Formula; Space group; Functional; Remark; ΔH_mix relative to LiNiH3 (Pm-3m) and MgNiH3 (Pm-3m) [meV per atom]
Ni3MgLi2H9; P-3m1; LAK; doubtful: it includes the strain energy of another functional's geometry; -21.36